formula  space group  system  theory  result  observed
sodium hexafluorobismuthate  R-3  -  DFT (PBE)  net magnetization 0.00 μB/atom  -
NiMnF₆  R-3  transition: Curie  r2SCAN fit to orders  mean-field Curie temperature from energy mapping 40 K; paramagnetic Curie temperature θ_p by total-energy mapping of magnetic orders 39 K; magnon bandwidth W from a fit to the energies of magnetic configurations 19 meV; magnon stiffness by total-energy mapping analysis 11 meV Å²  Curie-Weiss temperature = 44 K (LiSbF6 type)